DFT results

r2SCAN+rVV10 predicts that a B atom (in B2H6; bonded to 3 H, and to N and Ta of the surface) of reacted B2H6 (rearranged) on clean cubic TaN(100) in a distorted geometry (coverage 0.65 per nm²) (remark: the thin slab distorts; the surface is metastable, as it has a lower form; other products may be lower) has a shortest bond length B-H of 1.20 Å, a longest bond length B-H of 1.33 Å, a bond length B-N (to the surface) of 1.50 Å, a bond length B-Ta (to the surface) of 2.58 Å and a height above the adsorbate-free surface's top heavy atom of 1.6 Å.
r2SCAN+rVV10 predicts that a B atom (bonded to 4 H and B; one of 2 alike) of gaseous diborane (B2H6) (isolated molecule) has a shortest bond length B-H of 1.19 Å, a longest bond length B-H of 1.31 Å and a bond length B-B of 1.75 Å.